DFT-PBE run on beta-NaS (space group P63/mmc), -0.5% uniaxial strain along [0001] finished: mean ε_trans = 0.061 %
DFT-PBE run on Cd2SSe (space group P3m1), +1% uniaxial strain along [0001] finished: mean ε_trans = -0.300 %
DFT-PBEsol run on rutile-type silica, -2.4% uniaxial deformation along [110] finished: mean ε_trans = 0.272 %
DFT-PBE run on ordered AlP0.75Sb0.25 (space group R3m), +1% uniaxial deformation along [0001] finished: mean ε_trans = -0.198 %